Calculated properties

When GaCl3 adsorbed on a full inhibitor layer of aniline (bound by aniline + OH* → C6H6N* + H2O; 4.5 per nm²) on amorphous Al2O3 film surface with an areal OH density of 7.2/nm² (in-plane cell area 1.11 nm², pressure of the gas 10 Pa) is calculated with transition-state theory on HSE06-D3(BJ)//r2SCAN+rVV10 (remark: not checked against measurements; one patch of a glass that a learned potential made; the slab has a lower form; with estimated vibrations), the log10 of the equilibrium fractional coverage by the intact molecule, ignoring reactions (250 °C) is -9.5.
We ran optB88-vdW//r2SCAN+rVV10 on the reaction [C5H14NSi]* + HfCl4 → Cl* + [C5H14NSi]HfCl3* at a full inhibitor layer of (dimethylamino)trimethylsilane (bound by SiMe3(NMe2) → SiC5H14N* + ½ H2; 2.2 per nm²) on clean Ru(10-10) (surface cell area 0.92 nm²) (remark: not checked against measurements; a product has no bond to the surface, and might desorb; its electronic state is in doubt; r2SCAN+rVV10's magnetism here may be an artefact) and found that its reaction energy (from the separated reactants to the adsorbed products) is -0.53 eV.
When the reaction Ru(EtCp)(NC4H4) → C11H12NRu* + H* (by C-H scission, on the surface's metal atoms; Ru(EtCp)(NC4H4) = (ethylcyclopentadienyl)(pyrrolyl)ruthenium) at a full inhibitor layer of aniline (bound by aniline → C6H6N* + ½ H2; 4.5 per nm²) on bare TiN(100) (1.78 nm² cell) is calculated with r2SCAN+rVV10 (remark: not checked against measurements; from a constrained structure, not a true saddle; the inhibitors move aside, over an unknown barrier), the transition-state energy (relative to the separated reactants) is 4.15 eV and the shift of the transition-state energy by the inhibitor (inhibited less uninhibited surface, each at its best site) is 4.67 eV.
When the reaction O-H* + MoF6 → O-MoF5* + HF on hydroxylated rutile SnO2 (110) slab with 4.7 terminal OH/nm² and 4.7 bridging OH/nm² (in-plane cell area 1.29 nm², pressure of the gas 10 Pa) is calculated with transition-state theory on r2SCAN+rVV10 (remark: not checked against measurements; other bonds change too; sensitive to the slab's thickness), the Arrhenius activation energy of desorption of the gaseous product (250 °C) is 0.70 eV, the log10 of the prefactor of desorption of the gaseous product in s⁻¹ (250 °C) is 15.3 and the log10 of the rate constant of desorption of the gaseous product in s⁻¹ (250 °C) is 8.5.
When the reaction MoCl5 → MoCl5* (between the inhibitors) at a full inhibitor layer of pinacolborane (bound by HBpin → BC6H12O2* + ½ H2; 2.7 per nm²) on clean W(110) (in-plane cell area 1.48 nm², pressure of the gas 10 Pa) is calculated with transition-state theory on optB88-vdW//r2SCAN+rVV10 (remark: not checked against measurements; each molecule is taken to wait as the bound ion; from a constrained structure, not a true saddle; the adsorbed precursor is ionized, so this holds only at about one per cell; the inhibitors move aside, over an unknown barrier; the top may be a constrained point on the way into the layer; with estimated vibrations), the log10 of the net rate per site in s⁻¹, ignoring competing reactions (250 °C) is -0.9, the log10 of the net rate per site in s⁻¹, ignoring competing reactions (400 °C) is 2.0 and the log10 of the net rate per site in s⁻¹, ignoring competing reactions (550 °C) is 2.8.
When the reaction Ru(tmm)(CO)3 → Ru(tmm)(CO)2* + CO* (Ru(tmm)(CO)3 = tricarbonyl(trimethylenemethane)ruthenium) at a full inhibitor layer of butanethiol (bound by BuSH → C4H9S* + ½ H2; 5.0 per nm²) on Mo(110) with a (2×1) overlayer of 0.5 ML O in threefold hollow sites (in-plane cell area 1.82 nm², pressure of the gas 10 Pa) is calculated with transition-state theory on r2SCAN+rVV10 (remark: not checked against measurements; a higher saddle may lie on the way; with estimated vibrations), the log10 of the net rate per site in s⁻¹, ignoring competing reactions (150 °C) is -32.9, the log10 of the net rate per site in s⁻¹, ignoring competing reactions (250 °C) is -26.9 and the log10 of the net rate per site in s⁻¹, ignoring competing reactions (350 °C) is -23.1.
When (tert-butylimido)tris(dimethylamido)tantalum adsorbed on a full inhibitor layer of aniline (bound by aniline → C6H6N* + ½ H2; 5.4 per nm²), less one molecule per cell, on clean Cu(111) (surface cell area 1.48 nm²) is calculated with transition-state theory on optB88-vdW//r2SCAN+rVV10 (remark: not checked against measurements; with estimated vibrations), the log10 of the rate constant of molecular desorption in s⁻¹ (150 °C) is 10.1 and the log10 of the rate constant of molecular desorption in s⁻¹ (250 °C) is 12.0.
We ran r2SCAN+rVV10 on the reaction Mo(CO)5* + H2 → Mo(CO)4(H2)* + CO on a-HfO2 slab with 6.7 OH per nm² following Mo(CO)6 → Mo(CO)5(ads) + CO(g) (surface cell area 1.19 nm²) (remark: not checked against measurements; one patch of a glass that a learned potential made; the ligand could probably leave far faster unaided) and found that its activation barrier (from the adsorbed state) is 1.21 eV and its transition-state energy (relative to the separated reactants) is 1.10 eV.
We ran transition-state theory on optB88-vdW//r2SCAN+rVV10 on the reaction MoCl5 → MoCl4* + Cl* at a full inhibitor layer of butanethiol (bound by BuSH + OH* → C4H9S* + H2O; 5.7 per nm²) on wurtzite CoO(0001) with 5.7 bridging OH per nm² (a model of native cobalt oxide) (in-plane cell area 1.40 nm², pressure of the gas 10 Pa) (remark: not checked against measurements; a higher saddle may lie on the way; a surface atom is drawn up, over an unknown barrier; from a constrained structure, not a true saddle; its electronic state is in doubt; other bonds change too; the inhibitors move aside, over an unknown barrier; the product can fall back, so it assumes a further step that takes 1 s; the top is only an upper limit; the top may be a constrained point on the way into the layer; this method nearly closes the oxide's gap; with estimated vibrations) and found that its log10 of the net rate per site in s⁻¹, ignoring competing reactions (250 °C) is -16.0.
We ran optB88-vdW//r2SCAN+rVV10 on the reaction MoCl5 → MoCl4* + Cl* at a full inhibitor layer of (dimethylamino)trimethylsilane (bound by SiMe3(NMe2) + H* → SiC3H9* + C2H7N; 2.7 per nm²), less one molecule per cell, on a-MoO3 with 4.1 OH/nm² (Mo native oxide model) (surface cell area 1.46 nm²) (remark: not checked against measurements; a surface atom is drawn up, over an unknown barrier; one patch of a glass that a learned potential made) and found that its reaction energy (from the separated reactants to the adsorbed products) is -1.00 eV.
We ran transition-state theory on rev-vdW-DF2//r2SCAN+rVV10 (no better than guessing on published processes) on the initial uptake of tetrakis(tert-butoxo)hafnium with no inhibitor on TiN(111), with a full layer of NH in the places of the next N versus amorphous HfO2 with 6.7 OH per nm² (precursor at 10 Pa) (remark: this method missed its lab check on sticking probabilities; first steps on ideal surfaces, not a film's selectivity; one patch of a glass that a learned potential made; this approach missed its lab check on selectivity; uptake on NH-covered TiN may be too high) and found that its log10 of the uptake rate on NH-covered TiN over that on HfO2 (150 °C) is -11.5, its log10 of the uptake rate on NH-covered TiN over that on HfO2 (250 °C) is -11.1 and its log10 of the uptake rate on NH-covered TiN over that on HfO2 (350 °C) is -10.6.
When pentakis(dimethylamido)tantalum adsorbed on a full inhibitor layer of acetic acid (bound by AcOH → C2H3O2* + ½ H2; 5.2 per nm²), less one molecule per cell, on bare cubic TaN(100), distorted (1.54 nm² cell) is calculated with transition-state theory on optB88-vdW//r2SCAN+rVV10 (remark: not checked against measurements; its electronic state is in doubt; the ideal slab's distortion is peculiar to this cell; with estimated vibrations), the Arrhenius activation energy of molecular desorption (250 °C) is 1.25 eV, the log10 of the rate constant of molecular desorption in s⁻¹ (150 °C) is 4.7, the log10 of the rate constant of molecular desorption in s⁻¹ (250 °C) is 7.6 and the log10 of the rate constant of molecular desorption in s⁻¹ (350 °C) is 9.5.
We ran transition-state theory on optB88-vdW//r2SCAN+rVV10 on the reaction [C6H5O]* + HfCl4 → Cl* + [C6H5O]HfCl3 at a full inhibitor layer of phenol (bound by phenol + OH* → C6H5O* + H2O; 4.1 per nm²) on amorphous SiO2 film surface with an areal OH density of 4.1/nm² (in-plane cell area 1.45 nm², pressure of the gas 10 Pa) (remark: not checked against measurements; one patch of a glass that a learned potential made; the slab has a lower form; with estimated vibrations) and found that its Arrhenius activation energy of the reaction from the adsorbed state (250 °C) is 2.39 eV, its log10 of the rate constant of the reaction from the adsorbed state in s⁻¹ (250 °C) is -11.4, its log10 of the reverse rate constant in s⁻¹ (250 °C) is -4.6, its log10 of the rate constant of desorption of the gaseous product in s⁻¹ (250 °C) is 11.3 and its log10 of the reaction probability per collision (250 °C) is -22.2.
When the reaction C2H3O2* → C2H3O* + O* at a full inhibitor layer of acetic acid (bound by AcOH + OH* → C2H3O2* + H2O; 3.8 per nm²) on disordered RuO2 layer on Ru(0001), with 3.8 OH per nm² (a model of ruthenium's native oxide) (1.57 nm² cell) is calculated with transition-state theory on r2SCAN+rVV10 (remark: this method missed its lab check on layers' densities and losses; a lower path may exist; one patch of a glass that a learned potential made; with estimated vibrations), the log10 of the prefactor of the forward reaction in s⁻¹ (250 °C) is 13.6 and the log10 of the rate constant of the forward reaction in s⁻¹ (250 °C) is -6.4.
We ran transition-state theory on r2SCAN+rVV10 (no better than guessing on published processes) on the initial uptake of tricarbonyl(2,3-dimethylbutadiene)ruthenium with no inhibitor on bare Ru(0001) versus chlorinated monoclinic HfO2(-111), with 2.3 terminal Cl and 6.9 bridging Cl per nm² (P_prec = 10 Pa) (remark: this method missed its lab check on sticking probabilities; first steps on ideal surfaces, not a film's selectivity; this approach missed its lab check on selectivity; uptake on Ru(0001) may be too high) and found that its log10 of the uptake rate on Ru(0001) over that on chlorinated HfO2 (150 °C) is 18.5, its log10 of the uptake rate on Ru(0001) over that on chlorinated HfO2 (250 °C) is 15.7 and its log10 of the uptake rate on Ru(0001) over that on chlorinated HfO2 (350 °C) is 13.9.
When the reaction HfCl4 → HfCl3* + Cl* at a full inhibitor layer of trimethoxy(propyl)silane (bound by Si(nPr)(OMe)3 → SiC6H15O3* + ½ H2; 1.4 per nm²), less one molecule per cell, on clean Co(0001) (in-plane cell area 1.47 nm², pressure of the gas 10 Pa) is calculated with transition-state theory on rev-vdW-DF2//r2SCAN+rVV10 (remark: not checked against measurements; from a constrained structure, not a true saddle; with estimated vibrations), the log10 of the rate constant of the reaction from the adsorbed state in s⁻¹ (250 °C) is 11.4.
When HfCl4 adsorbed on a full inhibitor layer of pinacolborane (bound by HBpin + H* → BC6H12O2* + H2; 1.7 per nm²) on amorphous Si3N4 with 4.3 NH2 and 4.3 NH per 100 Å² of surface (surface cell area 1.16 nm²) is calculated with r2SCAN+rVV10 (remark: not checked against measurements; one patch of a glass that a learned potential made; the slab has a lower form), the molecular adsorption energy (negative if bound) is -1.62 eV.
When the initial uptake of (cyclopentadienyl)tris(dimethylamido)hafnium with no inhibitor on bare Cu(100) versus amorphous SiO2 with 4.1 OH per nm² (precursor at 10 Pa) is calculated with transition-state theory on rev-vdW-DF2//r2SCAN+rVV10 (no better than guessing on published processes) (remark: this method missed its lab check on sticking probabilities; first steps on ideal surfaces, not a film's selectivity; one patch of a glass that a learned potential made; the slab has a lower form; this approach missed its lab check on selectivity; uptake on Cu(100) may be too high), the log10 of the uptake rate on Cu(100) over that on SiO2 (150 °C) is -4.6 and the log10 of the uptake rate on Cu(100) over that on SiO2 (250 °C) is -5.8.
When the reaction Ru(tmm)(CO)3 → Ru(tmm)(CO)2* + CO* (Ru(tmm)(CO)3 = tricarbonyl(trimethylenemethane)ruthenium) on pristine (110) surface of NiAl (surface cell area 0.92 nm²) is calculated with optB88-vdW//r2SCAN+rVV10 (remark: r2SCAN+rVV10 missed its lab check on barriers; a higher saddle may lie on the way; a lower path may exist; the adsorbed molecule has a nearly broken bond), the activation barrier (from the adsorbed state) is 0.67 eV.